Computed values

Crystal & Space group & Method & Reflectance trough wavelength [nm] & Reflectivity at the dip wavelength [%] \\
\hline
N2 Sc1 Zr2 & No. 71 & DFT (r2SCAN) & 600 & 38 \\